Computed values

Within HSE06@PBE, the (100) face of Sr2CN2Cl2 [C2/m] (4.8 Å thick film) is found to have a computed electronic band gap of 4.60 eV.

P substituting for Te in tetradymite-type Sb2SeTe2 [R-3m] (under +2% of biaxial strain in the (0001) plane, 7.14% P) was studied in LDA, where its computed energy gap between occupied and unoccupied states equals 0.000 eV.

Within PBE+D3(BJ), In9Ga3Se9TeS2 [P31m] is found to have a ρ of 5.288 g/cm³, a mean nearest-neighbour (NN) spacing of 2.602 angstrom, a length of lattice vector a of 6.857 angstrom, a c lattice constant of 16.54 angstrom, an average nearest-neighbor distance around S (CN = 3) of 2.533 angstrom and an average nearest-neighbor distance around Te (CN = 3) of 2.817 angstrom.

Within PET-OMat-S (machine-learned potential), TiWNi4 [C2/m] (remark: without LO-TO splitting) is found to have a highest-frequency Γ mode without LO–TO splitting of 272 1/cm.

The (110) surface of ZrSiO4 [F-43m] (11.7 Å film) was studied in PBE, where its VBM depth below vacuum equals 5.43 eV.

Within PBEsol, the (101) face of KFe2As2 [I4/mmm] (7.2 Å thick film) is found to have a work function of 3.96 eV.

Within r2SCAN+rVV10, Ge-site Sb (site 2 of 4) in Ge2SiN4 [Pm] (sublattice concentration 1/8) (remark: doubtful: it includes the strain energy of another functional's geometry) is found to have a ΔE_sub of 4.14 eV.

Within PBE, In3P2As [P3m1] is found to have a computed electronic band gap of 0.39 eV.